DFT results

With DFT-r2SCAN, we obtain for a (001)-oriented surface of In1 La2 (Pnma) (9.8 Å slab) an average DOS within approximately ±0.2 eV of the Fermi level of 1.069 states/eV per atom.
With DFT-PBEsol, we obtain for the neutral K vacancy (16-fold site) in K8 Na3 Tl13 (R-3m) (pure-element reservoirs, 24-atom supercell) a defect formation enthalpy ΔHf of 1.00 eV.
Calculations on Br6 Fr2 K1 Y1 (Fm-3m) with DFT-PBEsol yield a compression modulus of 15 GPa.
With DFT-HSE06, we obtain for a (110)-oriented surface of ordered CdSe0.5Te0.5 (I-42d) (8.9 Å slab) an electron affinity of 3.83 eV.
Calculations on a (100)-oriented surface of Ca1 Ge1 Ir2 Ti1 (I-4m2) (8.1 Å slab) with DFT-r2SCAN yield a work function of 3.72 eV.
Calculations on Fe2Se3 (R-3c) with v2-sregTM yield an average DOS within approximately ±0.4 eV of the Fermi level of 0.724 states/eV per atom.
Calculations on a (100)-oriented surface of Ga4 Y1 (Imma) (8.8 Å slab) with DFT-HSE06 yield a calculated band-gap energy of 0.00 eV.
Calculations on a (100)-oriented surface of Mo8 Ti1 (C2/m) (18.0 Å slab) with DFT-r2SCAN yield an average DOS within approximately ±0.2 eV of the Fermi level of 0.613 states/eV per atom.
Calculations on a (001)-oriented surface of N1 Ti3 Zn2 (P4132) (5.1 Å slab) with DFT (LDA) yield a work function of 3.78 eV.
With DFT-PBEsol, we obtain for Ba3 Ge4 Pd2 (C2/m) an elastic Debye temperature θD of 224.7 K.
Calculations on F1 O3 Se1 Y1 (P21/c) with DFT-HSE06 yield a formation energy per atom of -2.47 eV atom⁻¹.
Calculations on a neutral S antisite on the Se site (next to 2 Cu and 2 In) in Cu2 In1 S1 Se2 (Cc) (supercell size: 36 atoms) with DFT-PBEsol yield an average DOS within approximately ±0.4 eV of the Fermi level of 0.462 states/eV per atom.
With DFT (LDA), we obtain for P replacing N (2-fold site) in F5 K1 N2 O2 S1 (P21/m) (1 out of 8) a ΔE_sub of 0.58 eV.
With DFT-r2SCAN, we obtain for a (100)-oriented surface of molybdenum monoboride (I41/amd) (7.8 Å slab) an average nearest-neighbor distance of 2.043 Å, a geometric slab thickness excluding atomic radii of 6.253 Å and a minimum distance between any two atoms of 1.766 Å.
Calculations on C1 Ge5 Si6 (P31m) with DFT-r2SCAN yield a polycrystalline transverse sound velocity of 4.316 km s⁻¹ and an elastic Debye temperature θD of 531.8 K.
With SevenNet-l3i5 (machine-learned potential), we obtain for the neutral F vacancy (5-fold site) in Ag1 Cs2 F5 (P4/mmm) (pure-element reservoirs, 32-atom supercell) (remark: doubtful: it relaxed to a cell whose proportions differ from the given one's by over 8%) a defect formation enthalpy ΔHf of 1.36 eV.